DFT results

Within LAK on r²SCAN geometries, a Ga atom (bonded to 4 O; 3.99 Å from the defect) at an O vacancy holding two H (charge +2; as one H on metal and a hydroxyl; the missing O was bonded to 2 In, 1 Ga and 1 Zn; nearest metals Ga at 1.7 Å, Zn at 2.0 Å, In at 2.6 Å, In at 2.9 Å and Ga at 3.1 Å) in InGaZnO4 (amorphous, low density, 5.53 g/cm³) (remark: such values missed their lab check; a learned potential made the glass) is found to have a quadrupole coupling C_Q of ⁷¹Ga of -18.0 MHz. Within LAK on r²SCAN geometries, a Ga atom (neighbours O at 1.87, 1.87 and 1.92 Å; H at 1.56 Å; nearest metal Ga at 2.85 Å; 1.56 Å from the defect) at an O vacancy holding one H (charge -1; as H on metal; the missing O was bonded to 3 Ga; nearest metals Ga at 1.5 Å, Ga at 1.7 Å, Ga at 2.2 Å, Ga at 2.9 Å and Ga at 3.4 Å) in amorphous-phase Ga2O3 (remark: such values missed their lab check; a learned potential made the glass; metals trap two of the electrons, and in HSE06 such forms are almost never as stable as charge +1; includes a lasting rearrangement of the glass) is found to have a quadrupole coupling C_Q of ⁷¹Ga of -22.2 MHz and a field-gradient asymmetry η of 0.49.